First-principles data

Calculations on the (11-20) surface of SrZn2F6 (P-31m) (10.6 Å film) with BEEF-vdW yield an ionization energy of 8.13 eV.